Calculated properties

At the DFT (PBEsol) level, ordered AlP0.5As0.5 (No. 160) shows an electron band mass of 0.31 m₀.